DFT results

transition-state theory on r2SCAN+rVV10 predicts that the reaction MoH(C5H5)2* + H2 → MoH2(C5H5)* + CpH on amorphous HfO2 with 6.7 OH per nm², carrying the product of O-H* + MoCp2H2 → O-MoH(C5H5)2* + H2 (1.19 nm² cell, gas at 10 Pa) (remark: not checked against measurements; a lower path may exist; one patch of a glass that a learned potential made; the reference surface relaxed to a lower form; with estimated vibrations) has a lg(r_net / s⁻¹) per site, competing pathways excluded, T = 150 °C of -16.1, a lg(r_net / s⁻¹) per site, competing pathways excluded, T = 250 °C of -12.2, a lg(r_net / s⁻¹) per site, competing pathways excluded, T = 350 °C of -9.6 and a lg(r_net / s⁻¹) per site, competing pathways excluded, T = 450 °C of -7.7.
r2SCAN+rVV10 gives the reaction ZrCp(NMe2)3 → Zr(C5H5)(NMe2)2* + NMe2* (ZrCp(NMe2)3 = (cyclopentadienyl)tris(dimethylamido)zirconium) on bare TiN(100) (1.16 nm² cell) (remark: this method missed its lab check on barriers; a higher saddle may lie on the way; a structure isn't fully relaxed; crowded by its periodic images) an Ea from the adsorbed state of 0.81 eV and an ETS relative to the separated reactants of -1.64 eV.
transition-state theory on r2SCAN+rVV10 gives H2O adsorbed on a full inhibitor layer of pyrrole (bound by pyrrole → C4H4N* + ½ H2; 4.7 per nm²) on bare W(110) (1.48 nm² cell, gas at 10 Pa) (remark: this method missed its lab check on layers' densities and losses) a common logarithm of the fraction of sites occupied by the intact molecule at equilibrium at 250 °C, disregarding reactions of -6.7.
optB88-vdW//r2SCAN+rVV10 predicts that the reaction O-H* + HfCl4 → O-HfCl3* + HCl at a full inhibitor layer of (dimethylamino)trimethylsilane (bound by SiMe3(NMe2) + H* → SiC3H9* + C2H7N; 2.5 per nm²), less one molecule per cell, on hydroxylated SiO2(101) in the α-cristobalite phase with 4.9 single (Q³) silanol sites per nm² (surface cell area 1.63 nm²) (remark: not checked against measurements) has a reaction energy between isolated reactants and isolated products of -0.26 eV.
transition-state theory on r2SCAN+rVV10 predicts that the reaction [C9H15N2]* + Ru(EtCp)2 → EtCp* + [C9H15N2]Ru(EtCp)* (Ru(EtCp)2 = bis(ethylcyclopentadienyl)ruthenium) at a full inhibitor layer of 1,3-diisopropylimidazol-2-ylidene (bound by IiPr → C9H15N2* + ½ H2; 1.9 per nm²) on clean (0001) facet of Ru (1.57 nm² periodic slab, gas held at 10 Pa) (remark: not checked against measurements; from a constrained structure, not a true saddle; with estimated vibrations) has a log10 of the prefactor of the reaction from the adsorbed state in s⁻¹ at 250 °C of 12.8 and a decadic logarithm of the rate coefficient in s⁻¹ for reaction out of the adsorbed state at 250 °C of -46.8.
r2SCAN+rVV10 gives the reaction [C7H7N]H* + Ru(EtCp)2 → [C7H7N]Ru(EtCp)* + EtCpH (Ru(EtCp)2 = bis(ethylcyclopentadienyl)ruthenium) at a full inhibitor layer of p-toluidine (bound by toluidine → C7H8N* + ½ H2; 4.0 per nm²), less one molecule per cell, on clean (111) facet of Cu (surface cell area 1.48 nm²) (remark: a spectator ligand has slipped on or left its metal) a q_Bader of the reacting N atom at the transition state of -1.22 e, a q_Bader of the reacting H atom at the transition state of -0.01 e, a q_Bader of the reacting Ru atom at the transition state of 0.68 e and a q_Bader of the reacting C atom at the transition state of -0.09 e.
rev-vdW-DF2//r2SCAN+rVV10 predicts that the reaction Cl* + MoF6 → F* + MoF5Cl on β-Si3N4(0001) covered with Cl (6.0 nm⁻²) and NH (6.0 nm⁻²) (surface cell area 1.50 nm²) (remark: not checked against measurements) has a reaction energy with the products still adsorbed, referenced to the separated reactants of -0.62 eV, a reaction energy between isolated reactants and isolated products of -0.35 eV and a reaction energy for desorption of the gaseous product of 0.27 eV.